DFT results

Cl-exchanged Si(100)-(2×1):H (one H per dimer atom) with 5.1 H per nm² converted to Cl, removal of one surface atom as SiCl(g), 1.18 nm² cell / HSE06//r2SCAN+rVV10 (remark: not checked against measurements; an upper bound) / energy cost of removal at the easiest site found, with any ligands abstracted from the surface 6.00 eV
Si₀.₅Ge₀.₅(100)-2×1 with one H per dimer atom, post-adsorption of 4.9 HF/nm², removal of one surface atom as GeH2(g), 1.23 nm² cell / rev-vdW-DF2//r2SCAN+rVV10 (remark: not checked against measurements; a rebuilt layer, which a real surface needn't reach; an upper bound; one random arrangement of the alloy) / energy cost of removal at the easiest site found, with any ligands abstracted from the surface 2.65 eV
Br-covered Al(111) at a coverage of 14.5 Br atoms/nm², starting from the clean surface, removal of one surface atom as AlBr(g), 0.83 nm² cell / RPBE//r2SCAN+rVV10 (remark: not checked against measurements; a rebuilt layer, which a real surface needn't reach; an upper bound) / energy cost of removal at the easiest site found, with any ligands abstracted from the surface 0.80 eV
initially bare Cu(110), after adsorbing 11.2 Cl per nm², removal of one surface atom as CuCl2(g), 0.72 nm² cell / RPBE//r2SCAN+rVV10 (remark: not checked against measurements; a rebuilt layer, which a real surface needn't reach; an upper bound) / energy cost of removal at the easiest site found, with any ligands abstracted from the surface -0.61 eV
O-adsorbed Ge(100) (θ = 12.5 O/nm², clean starting surface: p(2×2), buckled dimers), removal of one surface atom as GeO(g), 1.28 nm² cell / r2SCAN+rVV10 (remark: not checked against measurements; a rebuilt layer, which a real surface needn't reach; an upper bound) / energy cost of removal at the easiest site found, with any ligands abstracted from the surface 2.81 eV
initially bare amorphous InGaZnO4, after adsorbing 6.0 HCl per nm², removal of one surface atom as ZnCl2(g), 1.16 nm² cell / r2SCAN+rVV10 (remark: not checked against measurements; a rebuilt layer, which a real surface needn't reach; an upper bound; one patch of a glass that a learned potential made) / energy cost of removal at the easiest site found, with any ligands abstracted from the surface 2.30 eV